At the SG4 level, silicon incorporated on the gallium sublattice (site 2 of 3) in Al$_{3}$CuGa$_{4}$La$_{2}$ (C222, #21) (1 of 12 replaced) shows a density of states within about 0.4 eV of the Fermi level of 0.336 states/eV per atom.